Calculated properties

According to r2SCAN meta-GGA, Ti3GeO8 in P-4m2 has a K0 of 201 GPa. At the r2SCAN meta-GGA level, CsTi6Ru8Os8Al8As2 in P4/mmm shows a K0 of 119 GPa.